First-principles data

At the rVV10 level, ordered MoSe1.5Te0.5 in Cm shows a near-Fermi-level density of states (DOS, window half-width ≈ 0.4 eV) of 0.333 states/eV per atom, an isotropic shear modulus μ (Hill approximation) of 22.03 GPa, a polycrystalline Young's modulus (Hill) of 56.14 GPa, a maximum phonon frequency at Γ (simulation cell) of 306.9 cm^-1, a relative energy vs. Pm ordering of 26.92 meV atom⁻¹ and a Poisson's ratio (Voigt–Reuss–Hill average) of 0.275. According to LDA, Sc5Ge3 in P6_3/mcm (biaxial ε∥ = +1.5%, (0001) plane) (remark: doubtful: the average over energy may be far from the value at the Fermi level itself, and can even change the other way) has a near-Fermi-level density of states (DOS, window half-width ≈ 0.4 eV) of 0.757 states/eV per atom. At the r2SCAN+D3(BJ) level, ordered Hf0.25Ti0.25Zr0.5Se0.5Te1.5 in P1 shows a near-Fermi-level density of states (DOS, window half-width ≈ 0.4 eV) of 0.271 states/eV per atom. At the r2SCAN level, MgTaPtAu in P4mm shows a near-Fermi-level density of states (DOS, window half-width ≈ 0.4 eV) of 0.544 states/eV per atom. At the SOGGA11 level, LuSc3Ru6Ni2 in R3m shows a near-Fermi-level density of states (DOS, window half-width ≈ 0.4 eV) of 0.895 states/eV per atom. According to PBEsol+SOC, K2TaAlO6 in I4/mmm has a near-Fermi-level density of states (DOS, window half-width ≈ 0.4 eV) of 0.690 states/eV per atom. At the HSE06 level, Nb4Mn4Ni4Al3Ga in P-43m shows a near-Fermi-level density of states (DOS, window half-width ≈ 0.4 eV) of 0.531 states/eV per atom. According to r2SCAN, Fe3B in I-42m (biaxial ε∥ = -3%, (001) plane) has a near-Fermi-level density of states (DOS, window half-width ≈ 0.4 eV) of 0.532 states/eV per atom, a DOS spin polarization near EF of -27.19 % and a maximum local spin moment of 2.331 μ_B. At the GFN1-xTB (tight binding) level, AlB5N3P3 in Amm2 shows a near-Fermi-level density of states (DOS, window half-width ≈ 0.4 eV) of 0.254 states/eV per atom. According to HSE06+D3(BJ), Sb4S3 in R-3m (biaxial ε∥ = -1.5%, (0001) plane) has a near-Fermi-level density of states (DOS, window half-width ≈ 0.4 eV) of 0.073 states/eV per atom. According to r2SCAN, La6Sb3PSe2 in C2/m (lattice parameters set to La6As3PSe2 values) has a near-Fermi-level density of states (DOS, window half-width ≈ 0.4 eV) of 0.324 states/eV per atom, an isotropic shear modulus μ (Hill approximation) of 42.38 GPa, a polycrystalline Young's modulus (Hill) of 109.9 GPa, a Poisson's ratio (Voigt–Reuss–Hill average) of 0.297, an aggregate compressional wave velocity VP of 4.711 km s⁻¹ and a polycrystalline transverse sound velocity of 2.531 km s⁻¹. At the PBEsol level, Zr2C in Pnma shows a near-Fermi-level density of states (DOS, window half-width ≈ 0.4 eV) of 0.670 states/eV per atom. According to PBEsol, Fe3Au5 in P2/m (remark: not the ground state) has a near-Fermi-level density of states (DOS, window half-width ≈ 0.4 eV) of 1.135 states/eV per atom and a maximum local spin moment of 3.029 μ_B. At the r2SCAN+rVV10 level, SrFeN2 in Cmce (+0.75% biaxial strain in the (100) plane) shows a near-Fermi-level density of states (DOS, window half-width ≈ 0.4 eV) of 0.607 states/eV per atom. According to r2SCAN+D3(BJ), ReW3S4Te4 in Pm has a near-Fermi-level density of states (DOS, window half-width ≈ 0.4 eV) of 0.224 states/eV per atom. At the r2SCAN+D3(BJ) level, Mo6Al7 in R-3m (uniaxial [0001] strain of -1%) shows a near-Fermi-level density of states (DOS, window half-width ≈ 0.4 eV) of 0.516 states/eV per atom, a total energy per atom referenced to zero strain of 1.683 meV atom⁻¹ and a uniaxial normal stress (compression negative) of -3.608 GPa. At the optPBE-vdW level, BaAgNiAl5 in C2/m shows a near-Fermi-level density of states (DOS, window half-width ≈ 0.4 eV) of 0.327 states/eV per atom. At the PBEsol level, Ni12AlSi3 in P4/mmm shows a near-Fermi-level density of states (DOS, window half-width ≈ 0.4 eV) of 0.791 states/eV per atom. At the PBEsol level, Fe10SnPb in C2/m shows a near-Fermi-level density of states (DOS, window half-width ≈ 0.4 eV) of 0.889 states/eV per atom, a DOS spin polarization near EF of -8.35 % and a maximum local spin moment of 2.487 μ_B. At the r2SCAN level, IrCo2Ni2 in P4/n shows a near-Fermi-level density of states (DOS, window half-width ≈ 0.4 eV) of 0.974 states/eV per atom, a DOS spin polarization near EF of -57.09 % and a maximum local spin moment of 1.975 μ_B. According to SOGGA, Ca2Ni6Cu3Ag in Imm2 (+1.5% uniaxial strain along [001], other dimensions held) has a near-Fermi-level density of states (DOS, window half-width ≈ 0.4 eV) of 1.026 states/eV per atom, a total energy per atom referenced to zero strain of 1.831 meV atom⁻¹ and a uniaxial normal stress (compression negative) of 2.853 GPa. According to vdW-DF2, RhSn2 in Pnma has a near-Fermi-level density of states (DOS, window half-width ≈ 0.4 eV) of 0.478 states/eV per atom. At the mBEEF level, Ta6MoW4Ru in Imm2 shows a near-Fermi-level density of states (DOS, window half-width ≈ 0.4 eV) of 0.542 states/eV per atom. At the BEEF-vdW level, BaSrMg5Cu5 in Pmmm shows a near-Fermi-level density of states (DOS, window half-width ≈ 0.4 eV) of 0.518 states/eV per atom. At the r2SCAN level, orthorhombic MnAl6 (+1.2% shear, axes [001] and [100]) shows a near-Fermi-level density of states (DOS, window half-width ≈ 0.4 eV) of 0.313 states/eV per atom, a total energy per atom referenced to zero strain of 0.435 meV atom⁻¹ and a shear stress of 0.775 GPa. At the PBEsol level, RhCo2Ni9 in P4/mmm shows a near-Fermi-level density of states (DOS, window half-width ≈ 0.4 eV) of 1.444 states/eV per atom, a DOS spin polarization near EF of -60.53 % and a maximum local spin moment of 1.734 μ_B. According to HISS, TiNbRh6In4 in Cmmm has a near-Fermi-level density of states (DOS, window half-width ≈ 0.4 eV) of 0.383 states/eV per atom. According to r2SCAN+rVV10, Y4SnPTe2 in Imma has a near-Fermi-level density of states (DOS, window half-width ≈ 0.4 eV) of 0.259 states/eV per atom. At the LDA+SOC level, LaRh6Ge4 in P-6m2 shows a near-Fermi-level density of states (DOS, window half-width ≈ 0.4 eV) of 0.427 states/eV per atom. According to r2SCAN, ZrCoGe in Pnma (biaxial ε∥ = +0.5%, (001) plane) has a near-Fermi-level density of states (DOS, window half-width ≈ 0.4 eV) of 0.669 states/eV per atom, a total energy per atom referenced to zero strain of 0.639 meV atom⁻¹ and a mean in-plane stress (negative in compression) of 1.276 GPa. According to LDA, Sn2Si4C3Ge3 in Pmm2 (biaxial ε∥ = -2%, (010) plane) has a near-Fermi-level density of states (DOS, window half-width ≈ 0.4 eV) of 0.078 states/eV per atom. According to PBEsol, V3SnO8 in P2 has a near-Fermi-level density of states (DOS, window half-width ≈ 0.4 eV) of 0.438 states/eV per atom, a DOS spin polarization near EF of 88.36 % and a maximum local spin moment of 1.126 μ_B.